DFT results

Within r2SCAN+rVV10, the reaction CH3* → CH2* + H* (decomposition of an adsorbed fragment; the group's H moves to a surface Ga atom that is two bonds from its site, and its C atom bonds to a surface Sb atom that is bonded to its site) at two bonded surface atoms (Ga-CH3 and Sb-H) on otherwise adsorbate-free GaSb(110) surface (in-plane supercell area 1.58 nm²) (remark: a structure isn't fully relaxed) is found to have a Bader net atomic charge on the reacting Sb atom, transition state of 0.10 e, a Bader net atomic charge on the reacting C atom, transition state of -0.43 e and a Bader net atomic charge on the reacting H atom, transition state of -0.30 e.